{"compound": "a-InGaO (In:Ga = 1:5)", "system": "O atom (bonded to 1 In and 2 Ga; 2.90 Å from the defect) at an O vacancy (charge +2; the missing O was bonded to 3 Ga; nearest metals Ga at 1.7 Å, Ga at 2.1 Å, Ga at 2.2 Å, Ga at 2.5 Å and Ga at 3.3 Å)", "method": "r²SCAN", "remark": "such values missed their lab check; a learned potential made the glass", "nuclear quadrupole coupling constant C_Q of ¹⁷O [MHz]": 5.57, "quadrupolar asymmetry parameter η_Q": 0.77}
{"compound": "SiH4(ads) → SiH3(ads) + H(ads) on MoSi2(112) (tetragonal, Si termination, F precoverage 16.9 nm⁻²)", "system": "simulation cell of 1.24 nm² in the surface plane", "method": "harmonic transition-state theory on optB88-vdW//rev-vdW-DF2", "remark": "the same calculation in rev-vdW-DF2 missed its lab check on clean surfaces' barriers; the surface itself rearranges; the layer has a lower arrangement that the search missed; the layer rearranges into a higher form than its reference, and a lower one may exist; may include a further rebuilding of the surface", "log10(k_f/s⁻¹) at 200 °C": -7.3, "log10(k_f/s⁻¹) at 300 °C": -4.2, "log10(k_f/s⁻¹) at 400 °C": -2.0}
{"compound": "gaseous ClNO2", "system": "name: nitryl chloride", "method": "G0W0@ωB97X-D3(BJ)//ωB97X-D3(BJ)", "binding energy of occupied level 7, counted from the highest, with levels of like energy grouped [eV]": 19.7, "binding energy of occupied level 8, counted from the highest, with levels of like energy grouped [eV]": 19.7}
{"compound": "free-standing (111) slab of polar orthorhombic (Pca21) HfO2 with 5 cation layers", "system": "c-axis polarization, NH-for-O substitution on both sides of the slab (4 per side, cell area 45 Å²)", "method": "r²SCAN+rVV10", "remark": "not checked against measurements", "relative change in interlayer spacing from the bulk value for cation layers 1 and 2 (layer 1 at the positive face of the polarisation) [%]": -0.4, "relative change in interlayer spacing from the bulk value for cation layers 2 and 3 (layer 1 at the positive face of the polarisation) [%]": 0.8, "relative change in interlayer spacing from the bulk value for cation layers 3 and 4 (layer 1 at the positive face of the polarisation) [%]": 0.4, "relative change in interlayer spacing from the bulk value for cation layers 4 and 5 (layer 1 at the positive face of the polarisation) [%]": -3.1}